AlB2-type tantalum diboride / DFT-LDA / Debye characteristic temperature from elastic data: 674.1 K [measured: Debye temperature 452 K (calorimetric, low temperature, acoustic modes only convention, low-temperature heat capacity)]
Al$_2$RhIr in P4/mmm / DFT (PBEsol) / Debye characteristic temperature from elastic data: 431.9 K